First-principles data

According to r²SCAN+rVV10, the etch step (*Si)SiH3 + HF(g) + H2O(g) → *SiH + H2O(g) + SiH3F(g) (HF breaking the last Si-Si back bond, with H2O as the proton's relay) on H/Si(111) at a coverage of one H on every top-layer Si atom (1.15 nm² surface cell) (remark: so low a frequency is only rough) has a lower bound on the imaginary frequency of the transition state of 112 cm-1.
According to scalar-relativistic CCSD(T), a neutral Ne atom interacting with a neutral Br atom in vacuum (most stable electronic state found, E = 0 for the dissociated atoms) (remark: not checked against measurements) has an interaction potential at an internuclear distance of 1.6 Å of 6.064 eV, an interaction potential at an internuclear distance of 1.8 Å of 2.970 eV, an interaction potential at an internuclear distance of 2 Å of 1.425 eV, an interaction potential at an internuclear distance of 2.2 Å of 0.668 eV, an interaction potential at an internuclear distance of 2.4 Å of 0.304 eV and an interaction potential at an internuclear distance of 2.6 Å of 0.132 eV.